Within DFT-PBEsol, rhombohedral Sn4CuFe6 (R-3m) (at 10 GPa) is found to have a density of states within about 0.4 eV of the Fermi energy of 0.670 states/eV per atom, a spin polarization near EF of -30.83 % and a maximum local spin moment of 2.027 μ_B.
monoclinic Mo2WNbS8 (Cm) was studied in DFT-r2SCAN (remark: doubtful), where its density of states within about 0.4 eV of the Fermi energy equals 0.227 states/eV per atom.
trigonal Mo3ReS5Te3 (P3m1) was studied in DFT-r2SCAN, where its density of states within about 0.4 eV of the Fermi energy equals 0.248 states/eV per atom.
Within DFT-PBEsol, trigonal Sn7Si5 (P3m1) (-2.4% uniaxial strain along [11-20]) (remark: doubtful: the k-mesh, or the interpolation on it, may be too coarse) is found to have a density of states within about 0.4 eV of the Fermi energy of 0.212 states/eV per atom.